Simulation summary

crystal, symmetry, system, method, "r_min(Ar–S), charge state q = 0 [angstrom]"
2H-tungsten disulfide, P63/mmc, Ar_i, DD-RSH-CAM, 2.65